Simulation summary

crystal, case, theory, result
gaseous AlMe(OEt), name: ethoxo(methyl)aluminium, ωB97M-V//ωB97X-D3(BJ), Al(3s) character of the hole left by vertical ionisation 36 %; Al(3p) character of the hole left by vertical ionisation 30 %; C(2p) character of the hole left by vertical ionisation 12 %; O(2p) character of the hole left by vertical ionisation 8 %; vacated-MO fraction outside the free atoms' occupied AO shells (vertical ionization) 7 %; root-mean-square radius of the orbital emptied on vertical ionisation 1.8 Å
gaseous AlCl2(NMe3), name: dichloro(trimethylamine)aluminium, ωB97M-V//ωB97X-D3(BJ), Al(3s) character of the hole left by vertical ionisation 37 %; Al(3p) character of the hole left by vertical ionisation 31 %; Cl(3p) character of the hole left by vertical ionisation 18 %; vacated-MO fraction outside the free atoms' occupied AO shells (vertical ionization) 8 %; root-mean-square radius of the orbital emptied on vertical ionisation 1.9 Å
gaseous Al(OiPr)2, name: diisopropoxoaluminium, ωB97M-V//ωB97X-D3(BJ), Al(3s) character of the hole left by vertical ionisation 47 %; Al(3p) character of the hole left by vertical ionisation 27 %; O(2p) character of the hole left by vertical ionisation 14 %; vacated-MO fraction outside the free atoms' occupied AO shells (vertical ionization) 5 %; root-mean-square radius of the orbital emptied on vertical ionisation 1.7 Å
gaseous AlEt, name: ethylaluminium, ωB97M-V//ωB97X-D3(BJ), Al(3s) character of the hole left by vertical ionisation 33 %; C(2p) character of the hole left by vertical ionisation 29 %; Al(3p) character of the hole left by vertical ionisation 25 %; H(1s) character of the hole left by vertical ionisation 4 %; vacated-MO fraction outside the free atoms' occupied AO shells (vertical ionization) 5 %; root-mean-square radius of the orbital emptied on vertical ionisation 1.9 Å
gaseous AlCl(SMe), name: chloro(methanethiolato)aluminium, ωB97M-V//ωB97X-D3(BJ), Al(3s) character of the hole left by vertical ionisation 38 %; Al(3p) character of the hole left by vertical ionisation 28 %; S(3p) character of the hole left by vertical ionisation 14 %; Cl(3p) character of the hole left by vertical ionisation 10 %; vacated-MO fraction outside the free atoms' occupied AO shells (vertical ionization) 6 %; root-mean-square radius of the orbital emptied on vertical ionisation 1.9 Å
gaseous AlCl(NEt2), name: chloro(diethylamido)aluminium, ωB97M-V//ωB97X-D3(BJ), Al(3s) character of the hole left by vertical ionisation 42 %; Al(3p) character of the hole left by vertical ionisation 28 %; Cl(3p) character of the hole left by vertical ionisation 12 %; N(2p) character of the hole left by vertical ionisation 6 %; vacated-MO fraction outside the free atoms' occupied AO shells (vertical ionization) 6 %; root-mean-square radius of the orbital emptied on vertical ionisation 1.8 Å
gaseous AlHF, name: fluorohydridoaluminium, ωB97M-V//ωB97X-D3(BJ), Al(3s) character of the hole left by vertical ionisation 38 %; Al(3p) character of the hole left by vertical ionisation 34 %; H(1s) character of the hole left by vertical ionisation 16 %; F(2p) character of the hole left by vertical ionisation 5 %; vacated-MO fraction outside the free atoms' occupied AO shells (vertical ionization) 7 %; root-mean-square radius of the orbital emptied on vertical ionisation 1.7 Å
gaseous AlMeI, name: iodo(methyl)aluminium, ωB97M-V//ωB97X-D3(BJ), Al(3s) character of the hole left by vertical ionisation 33 %; Al(3p) character of the hole left by vertical ionisation 29 %; I(5p) character of the hole left by vertical ionisation 16 %; C(2p) character of the hole left by vertical ionisation 10 %; vacated-MO fraction outside the free atoms' occupied AO shells (vertical ionization) 7 %; root-mean-square radius of the orbital emptied on vertical ionisation 2.0 Å
gaseous AlCl, name: aluminium monochloride, ωB97M-V//ωB97X-D3(BJ), Al(3s) character of the hole left by vertical ionisation 62 %; Cl(3p) character of the hole left by vertical ionisation 23 %; Al(3p) character of the hole left by vertical ionisation 12 %; root-mean-square radius of the orbital emptied on vertical ionisation 1.8 Å
gaseous AlMe(OMe), name: methoxo(methyl)aluminium, ωB97M-V//ωB97X-D3(BJ), Al(3s) character of the hole left by vertical ionisation 36 %; Al(3p) character of the hole left by vertical ionisation 30 %; C(2p) character of the hole left by vertical ionisation 12 %; O(2p) character of the hole left by vertical ionisation 8 %; vacated-MO fraction outside the free atoms' occupied AO shells (vertical ionization) 7 %; root-mean-square radius of the orbital emptied on vertical ionisation 1.8 Å
gaseous AlCl2(AsH3), name: (arsine)dichloroaluminium, ωB97M-V//ωB97X-D3(BJ), Al(3s) character of the hole left by vertical ionisation 39 %; Al(3p) character of the hole left by vertical ionisation 26 %; Cl(3p) character of the hole left by vertical ionisation 19 %; vacated-MO fraction outside the free atoms' occupied AO shells (vertical ionization) 7 %; root-mean-square radius of the orbital emptied on vertical ionisation 2.0 Å
gaseous Al(allyl), name: (allyl)aluminium, ωB97M-V//ωB97X-D3(BJ), Al(3s) character of the hole left by vertical ionisation 63 %; C(2p) character of the hole left by vertical ionisation 18 %; Al(3p) character of the hole left by vertical ionisation 15 %; root-mean-square radius of the orbital emptied on vertical ionisation 1.9 Å